Calculated properties

Al₄As₃In₂Sb₃ [Cm, #8]; DFT (r2SCAN); formation energy -0.36 eV per atom
FePt3Au2 [C2/m]; DFT (r2SCAN); electronic density of states near the Fermi level (within about 0.4 eV) 0.639 states/eV per atom; spin polarization near E_F -41.31 %; largest on-site spin moment 3.396 μB; alloy formation enthalpy from the C2/m parent compounds FePt₅ and FeAu₅ 14.07 meV atom⁻¹
AuCa₂Pd₃ [R3̄m, #166], neutral interstitial hydrogen atom, vs. pure elements, 24 atoms/cell; r²SCAN+rVV10+SOC (remark: doubtful: it includes the strain energy of another functional's geometry); defect formation energy 0.02 eV
BaFSbSe₂ [P2₁/c, #14], atomically thin sheet, 2 layers thick; r²SCAN+rVV10; electron affinity χ 4.36 eV
BiC₂Y₄Zn [P6̄m2, #187]; MACE-MPA-0 (machine-learned potential); formation energy -0.46 eV per atom
GeRh₂Zn [P4/mmm, #123], substitutional iridium impurity at the rhodium site, 1/16 substitution; DFT-PBEsol; electronic density of states near the Fermi level (within about 0.4 eV) 0.411 states/eV per atom
BiIn [P6̄m2, #187], (112̄0) face, t_film = 8.6 Å; r²SCAN+SOC (remark: doubtful); electronic density of states near the Fermi level (within about 0.2 eV) 0.502 states/eV per atom
SrRuIrSi2 [I-4m2], (100) surface, 6.2 Å film; MVS; calculated band-gap energy 0.00 eV
La₂O₃Y [P3̄m1, #164]; DFT (r2SCAN); lattice parameter along the a axis 3.510 Å; lattice parameter c 8.961 Å
CdHg₂SeTe₂ [Cmc2₁, #36], (010) face, t_film = 7.8 Å; r²SCAN+D4; electron affinity χ 4.21 eV
C₄VWZr₂ [R3m, #160], (112̄0) face, t_film = 7.9 Å; HSE12s; electronic density of states near the Fermi level (within about 0.2 eV) 0.283 states/eV per atom
C₄NbSiTi₂ [P3m1, #156], substitutional germanium impurity at the carbon site (next to 3 Si and 1 Ti), 1/16 substitution; r²SCAN+SOC; electronic density of states near the Fermi level (within about 0.4 eV) 0.322 states/eV per atom
LiO₂V [I4₁/amd, #141], neutral lithium on the vanadium site, vs. pure elements, 32 atoms/cell; DFT (r2SCAN) (remark: doubtful: the run may have ended in a false, metastable or unconverged electronic or spin state); defect formation energy 0.45 eV
B₁₂Ho [Fm3̄m, #225]; mBEEF; electronic density of states near the Fermi level (within about 0.4 eV) 0.267 states/eV per atom; spin polarization near E_F -74.77 %; largest on-site spin moment 3.767 μB
PdPt₃Si₄Zr₂ [P4̄m2, #115], neutral silicon self-interstitial, vs. pure elements, 40 atoms/cell; PET-MAD-S 1.6 (machine-learned potential); defect formation energy 3.25 eV
HfN₈Nb₅Ta₂ [P1, #1], neutral niobium on the tantalum site (site 1 of 2), vs. pure elements, 32 atoms/cell; hybrid DFT (HSE06) (remark: doubtful: it includes the strain energy of another functional's geometry); defect formation energy -0.24 eV
Fe6Co5Ni, (10-10) film, about 10 Å thick ({211} on the underlying cubic axes); BEEF-vdW; vacuum work function 4.49 eV
NbS₅Te₃W₃ [P3m1, #156], neutral tungsten on the tellurium site (site 1 of 3), 36-atom supercell; DFT (LDA); electronic density of states near the Fermi level (within about 0.4 eV) 0.404 states/eV per atom
orthorhombic Ba2SiO4 [Pnma]; optB88-vdW (remark: doubtful: it includes the strain energy of another functional's geometry); formation energy -3.34 eV per atom [experiment: formation enthalpy -2287.8 kJ/mol (298 K)]
AgGaS₂ [Pmn2₁, #31], (010) face, t_film = 15.8 Å; hybrid DFT (HSE06); calculated band-gap energy 0.98 eV [experiment: bulk AgGaS2 (I-42d): band gap 2.75 eV (298 K)]
CoAu3Ni3 [Imm2]; DFT-PBEsol; electronic density of states near the Fermi level (within about 0.4 eV) 1.212 states/eV per atom; spin polarization near E_F -50.48 %; largest on-site spin moment 1.805 μB
FH₂ORb [Pnma, #62], substitutional bromine impurity at the fluorine site, 1/8 substitution; DD-RSH-CAM; calculated largest energy gap near the Fermi level 9.423 eV; calculated energy of the lowest unoccupied state relative to the highest occupied state 9.423 eV
LiNbO2 [P63/mmc], Au substituting for Li, 1 in 8; MS0 (remark: doubtful: it includes the strain energy of another functional's geometry); substitution energy E_sub 7.54 eV
BNbO₄ [F4̄3m, #216], substitutional phosphorus impurity at the oxygen site, 1/16 substitution; DFT (r2SCAN); calculated largest energy gap near the Fermi level 1.462 eV; calculated energy of the lowest unoccupied state relative to the highest occupied state 1.462 eV